Q: What does GGA-PBE give for Al<sub>2</sub>In<sub>2</sub>YN<sub>5</sub> (space group Cm) (+2% [010] uniaxial strain)?
A: The m<sub>e</sub>* is 0.22 m₀.

Task: estimate the PBE+D3(BJ) result for Ga<sub>3</sub>PAs<sub>2</sub> (space group Cm) (+2.4% [001] uniaxial strain).
Answer: m<sub>e</sub>* 0.05 m₀

Task: estimate the GGA-PBE result for monoclinic tungsten trioxide (space group P2<sub>1</sub>/c) (+2% [100] uniaxial strain) (remark: doubtful).
Answer: m<sub>e</sub>* 0.36 m₀
In experiments on unstrained WO3 (P21/c), the electron mass is 0.9 m_e (298 K, approximate value).

Q: What does GFN1-xTB (tight binding) give for HfGeSi<sub>4</sub>N<sub>8</sub> (space group Pm) ((001)-plane biaxial strain: +1.2%) (remark: doubtful)?
A: The m<sub>e</sub>* is 3.39 m₀.